Q: What does r2SCAN+rVV10 give for atomic Cl adsorbed on α-cristobalite SiO2(101) with 4.9 Si-H per nm² (coverage 0.61 per nm²) (remark: not checked against measurements; at best metastable, as a reacted form is lower in r2SCAN+rVV10)?
A: The adsorption energy (negative if bound) is -0.61 eV and the adsorption energy (against half a free Cl2 molecule) is 0.69 eV.